First-principles data

| Formula | Space group | System | Functional | Remark | Result | expt. |
|---|---|---|---|---|---|---|
| CuPt-ordered InGaAs2 | R3m | - | HSE06 | - | theoretical least direct gap 0.50 eV | Ga0.5In0.5As (alloy, F-43m): band gap = 0.75 eV |
| YNiAl5 | P4/mmm | - | r²SCAN | - | formation energy -0.5 eV per atom | - |
| AgInGeTe4(101) surface | I-4 | - | r²SCAN | may be polar | surface energy 0.3 J/m² | - |
| Sr8LaHf3V6O27 | P-31m | - | r²SCAN | - | density 6.39 g/cm³; energy above competing phases 30 meV/atom; cohesive energy 6.40 eV/atom; states at Fermi level 0.19 per eV per atom | - |
| Ag3AuSb4Te4 | Pc | temperature: 600, bands: hse06, carriers: holes, doping: 19 | r2SCAN's bands fitted to HSE06's (with spin-orbit coupling) | - | band gap of the bands used, in HSE06 with spin-orbit coupling 0.49 eV | - |
| Bi3SiS6 | Cmc21 | (010) surface | r2SCAN+rVV10 | - | surface energy 0.2 J/m² | - |
| Hf16N15 | Im-3m | - | r²SCAN | - | bulk modulus 270 GPa | - |
| Mg2VO3 | C2/m | - | r2SCAN+U | - | formation energy -2.7 eV per atom | - |